Computed values

Compound	Case	Functional	Remark	Result
AlN	lithium-sulfur pair (Li_Al–S_N), charge +2, spin 3/2, about C3v symmetry, nucleus: Al with 3 N at 1.85 to 1.86 Å and 1 S at 2.27 Å, 3.21 Å from the atom with the most spin, mean of 3 alike	r2SCAN on HSE06 geometries	the ground state is unsure	quadrupole coupling constant CQ(²⁷Al) 12.7 MHz; local spin population from Voronoi analysis 0.010 electrons
sapphire (Al₂O₃)	silicon-silicon pair (Si_Al–Si_Al), charge -1, spin 1/2, about C3 symmetry, nucleus: Al with 6 O at 1.89 to 1.97 Å, 2.85 Å from the atom with the most spin	HSE06	this charge is never the stable one	quadrupole coupling constant CQ(²⁷Al) 1.14 MHz; η 0.00; local spin population from Voronoi analysis 0.047 electrons; p-orbital spin population in the atom's PAW sphere 0.004 electrons; d-projected spin magnetization within the atom's PAW sphere 0.006 electrons